Simulation summary

According to HSE06, SrIrFeB2 (I-4m2) has a net magnetic moment μ of 0.49 μ_B/atom.

At the SCAN level, YNiIn2 (Cmcm) (remark: doubtful: it includes the strain energy of another functional's geometry) shows a formation energy of -0.60 eV atom⁻¹.

According to HSE06, LaPdZnGa2 (I-4m2) (remark: without LO-TO splitting) has a highest-frequency Γ mode without LO–TO splitting of 207 1/cm.

According to PBEsol, ordered Ga0.5Al0.5As0.5Sb0.5 (R3m) ([11-20], [0001] shear strain component = +1.5%) has a lowest Γ-point phonon frequency excluding acoustic modes (imaginary reported as negative) of 38.34 1/cm.

In experiments on BeTe (F-43m), the band gap is 2.8 eV. According to TASK, BeTe (F-43m) has a calculated energy gap of 3.12 eV.

At the HSE06 level, Cs2P2S5O (Imm2) shows a highest Γ-point phonon frequency of the simulation cell of 790.7 1/cm and a formation energy referenced to the Immm phases of CsPS3 and CsPO3 of -6.135 meV per atom.

At the HSE06 level, Hf2AlN (R-3m) shows a calculated energy gap of 0.00 eV.

At the WC level, ordered LiMg0.5Cd0.5N (R3m) (remark: doubtful: it includes the strain energy of another functional's geometry) shows a formation energy of -0.34 eV atom⁻¹.

At the r2SCAN+rVV10 level, ordered KLiTe0.5Se0.5 (Pmc21) shows a formation energy of -1.29 eV atom⁻¹.

At the r2SCAN level, GaAl2Sb3 (P3m1) (pressure: 6 GPa) shows a mean atomic volume of 26.8 Å^3/atom.

At the HISS+SOC level, Ba2RhPd (R3m) (+0.75% uniaxial deformation along [1-100]) shows a mean atomic volume of 38.4 Å^3/atom.

According to GLLB-SC, ordered CdSe0.25Te0.75 (Pm) ((001) plane strained biaxially by -1.5%, remaining dimensions unchanged) has a calculated E_g^dir of 1.138 eV.